First-principles data

crystal, symmetry, system, method, remark, result
C49 ZrSi2, -, "(100) facet, 7.3 Å film", SCAN+rVV10, -, N(E) within ~0.2 eV of E_F 0.680 states/eV per atom
Mg2 Pd1, I4/mcm, "(100) facet, 12.6 Å film", mBEEF, doubtful, N(E) within ~0.2 eV of E_F 0.441 states/eV per atom
ordered PdTeSe0.5S0.5, P21, "(100) facet, 12.2 Å film", r²SCAN, -, N(E) within ~0.2 eV of E_F 0.390 states/eV per atom
Al1 N1 Zr6, R-3, "(11-20) facet, 4.2 Å film", GGA-PBEsol, -, N(E) within ~0.2 eV of E_F 1.272 states/eV per atom
Au4 Mg1 Ti1, P4/mmm, -, MS1, -, N(E) within ~0.2 eV of E_F 0.492 states/eV per atom
Al1 Co1 Cu1, P21/m, "(100) facet, 15.4 Å film", vdW-DF-cx, -, N(E) within ~0.2 eV of E_F 0.878 states/eV per atom; spin polarization P close to the Fermi level -55.82 %; highest spin magnetic moment among all atomic sites 1.391 μB
Ga3 Zr5, -, "film with its surfaces parallel to the (101) planes, about 7 Å thick", N12, -, N(E) within ~0.2 eV of E_F 1.305 states/eV per atom
C1 Hf1 N2 Nb2, I4mm, -, r²SCAN+SOC, -, N(E) within ~0.2 eV of E_F 0.285 states/eV per atom
Co1 Fe5 Ni4, -, "film with its surfaces parallel to the (110) planes, about 8 Å thick ({310} on the underlying tetragonal axes), with Pd for the outermost Fe", r²SCAN, -, N(E) within ~0.2 eV of E_F 0.676 states/eV per atom; spin polarization P close to the Fermi level -55.65 %; highest spin magnetic moment among all atomic sites 3.199 μB
Sr3MgIn2, -, "(110) film, about 9 Å thick, with Sn for the outermost In", GGA-PBEsol, -, N(E) within ~0.2 eV of E_F 0.631 states/eV per atom
Au1 Mg3 Pd2 Sc3, -, "film with its surfaces parallel to the (10-10) planes, about 12 Å thick (on the ordered crystal's own axes), with Ca for the outermost Mg", vdW-DF-cx, -, N(E) within ~0.2 eV of E_F 0.898 states/eV per atom
Al1 C2 Nb4 P1, P-6m2, "(11-20) facet, 4.8 Å film", DFT-LDA, -, N(E) within ~0.2 eV of E_F 0.659 states/eV per atom
Al2 H2 Sr1, P-3m1, "(11-20) facet, 11.3 Å film", vdW-DF-C09, -, N(E) within ~0.2 eV of E_F 0.354 states/eV per atom
Hf5 Ru6 Sn1, Immm, "(001) facet, 13.6 Å film", N12, -, N(E) within ~0.2 eV of E_F 0.539 states/eV per atom
Hg1 Tl1, Pm-3m, "(110) facet, 10.6 Å film", optB86b-vdW, doubtful, N(E) within ~0.2 eV of E_F 0.510 states/eV per atom
C6 Nb2 Ta3 V1, C2/m, "(010) facet, 4.7 Å film", BEEF-vdW, -, N(E) within ~0.2 eV of E_F 0.644 states/eV per atom
Ti2Ni3, Cmcm, "(001) surface, 8.5 Å film", HSE, -, N(E) within ~0.2 eV of E_F 0.494 states/eV per atom
MgHf2Ir3, P4/mmm, "(101) surface, 15.0 Å film", r²SCAN, -, N(E) within ~0.2 eV of E_F 0.392 states/eV per atom
Zr2NbPd, P4/mmm, "(110) surface, 7.1 Å film", r²SCAN, -, N(E) within ~0.2 eV of E_F 1.511 states/eV per atom
Al3 Co1 Nb2, P63/mmc, "(10-10) facet, 4.4 Å film", WC, -, N(E) within ~0.2 eV of E_F 0.844 states/eV per atom; spin polarization P close to the Fermi level 7.14 %; highest spin magnetic moment among all atomic sites 0.448 μB
ordered Sr2.5Ca0.5Zn2, P4/mmm, "(110) facet, 5.4 Å film", DFT-LDA, doubtful, N(E) within ~0.2 eV of E_F 0.649 states/eV per atom
Bi1 Cs1 Na2, P-3m1, -, DFT-LDA, -, N(E) within ~0.2 eV of E_F 0.186 states/eV per atom
Au2 Ga5, -, "film with its surfaces parallel to the (001) planes, about 10 Å thick (on the ordered crystal's own axes)", DFT-LDA, -, N(E) within ~0.2 eV of E_F 0.326 states/eV per atom
Al4 Ni1 Pt1 Ru2, R-3m, "(11-20) facet, 10.5 Å film", GGA-PBEsol, doubtful, N(E) within ~0.2 eV of E_F 0.371 states/eV per atom